NH3 adsorbed on a full inhibitor layer of aniline (bound by aniline → C6H6N* + ½ H2; 1.9 per nm²) on bare Ru(0001) slab (simulation cell cross-section 1.57 nm²) was studied in transition-state theory on rev-vdW-DF2//r2SCAN+rVV10 (remark: r2SCAN+rVV10 missed its lab check on layers' densities and losses), where its Arrhenius activation energy for molecular desorption (250 °C) equals 0.74 eV, its log10 of the molecular desorption rate constant in s⁻¹ at 150 °C equals 8.2, its log10 of the molecular desorption rate constant in s⁻¹ at 250 °C equals 9.9, its log10 of the molecular desorption rate constant in s⁻¹ at 350 °C equals 11.0 and its log10 of the molecular desorption rate constant in s⁻¹ at 450 °C equals 11.8.

Benzoic acid adsorbed on NH2/NH-terminated amorphous Si3N4 (4.3 NH2/nm², 4.3 NH/nm²) (simulation cell cross-section 1.16 nm²) was studied in transition-state theory on rev-vdW-DF2//r2SCAN+rVV10 (remark: not checked against measurements; one patch of a glass that a learned potential made; the slab has a lower form), where its Arrhenius activation energy for molecular desorption (250 °C) equals 1.04 eV, its log10 of the molecular desorption rate constant in s⁻¹ at 150 °C equals 5.8, its log10 of the molecular desorption rate constant in s⁻¹ at 250 °C equals 8.2, its log10 of the molecular desorption rate constant in s⁻¹ at 350 °C equals 9.8 and its log10 of the molecular desorption rate constant in s⁻¹ at 450 °C equals 11.0.

(1-ethyl-1,4-cyclohexadiene)(ethylbenzene)ruthenium adsorbed on OH-terminated amorphous SiO2 (4.1 OH nm⁻²) (simulation cell cross-section 1.45 nm²) was studied in transition-state theory on ωB97M-V//r2SCAN+rVV10 (remark: not checked against measurements; one patch of a glass that a learned potential made; the reference surface relaxed to a lower form; the slab has a lower form), where its Arrhenius activation energy for molecular desorption (250 °C) equals 1.23 eV, its log10 of the molecular desorption rate constant in s⁻¹ at 150 °C equals 4.1, its log10 of the molecular desorption rate constant in s⁻¹ at 250 °C equals 6.9, its log10 of the molecular desorption rate constant in s⁻¹ at 350 °C equals 8.8 and its log10 of the molecular desorption rate constant in s⁻¹ at 450 °C equals 10.1.

Within transition-state theory on r2SCAN+rVV10, Mo(C6H6)2 adsorbed on a full inhibitor layer of butanethiol (bound by BuSH → C4H9* + S* + ½ H2; 2.7 per nm²), less one molecule per cell, on bare W(110) slab (simulation cell cross-section 1.48 nm²) (remark: not checked against measurements; a structure isn't fully relaxed; the inhibitors move aside, over an unknown barrier; with estimated vibrations) is found to have an Arrhenius activation energy for molecular desorption (250 °C) of 2.88 eV, a base-10 logarithm of the Arrhenius A factor for non-dissociative desorption in s⁻¹ at 250 °C of 17.6, a log10 of the molecular desorption rate constant in s⁻¹ at 150 °C of -16.8, a log10 of the molecular desorption rate constant in s⁻¹ at 250 °C of -10.2 and a log10 of the molecular desorption rate constant in s⁻¹ at 350 °C of -5.8.

Within transition-state theory on r2SCAN+rVV10, WF6 adsorbed on OH-terminated amorphous HfO2 (6.7 OH nm⁻²) (simulation cell cross-section 1.19 nm²) (remark: not checked against measurements; includes a rearrangement of the surface; one patch of a glass that a learned potential made) is found to have an Arrhenius activation energy for molecular desorption (250 °C) of 2.33 eV, a base-10 logarithm of the Arrhenius A factor for non-dissociative desorption in s⁻¹ at 250 °C of 17.4, a log10 of the molecular desorption rate constant in s⁻¹ at 150 °C of -10.3, a log10 of the molecular desorption rate constant in s⁻¹ at 250 °C of -5.0, a log10 of the molecular desorption rate constant in s⁻¹ at 350 °C of -1.4 and a log10 of the molecular desorption rate constant in s⁻¹ at 450 °C of 1.1.

Phenol adsorbed on OH-terminated amorphous Al2O3 (7.2 OH nm⁻²) (simulation cell cross-section 1.11 nm²) was studied in transition-state theory on r2SCAN+rVV10 (remark: not checked against measurements; includes a surface proton's move; one patch of a glass that a learned potential made; the slab has a lower form), where its Arrhenius activation energy for molecular desorption (250 °C) equals 1.24 eV, its base-10 logarithm of the Arrhenius A factor for non-dissociative desorption in s⁻¹ at 250 °C equals 18.1, its log10 of the molecular desorption rate constant in s⁻¹ at 150 °C equals 3.3, its log10 of the molecular desorption rate constant in s⁻¹ at 250 °C equals 6.1, its log10 of the molecular desorption rate constant in s⁻¹ at 350 °C equals 8.1 and its log10 of the molecular desorption rate constant in s⁻¹ at 450 °C equals 9.4.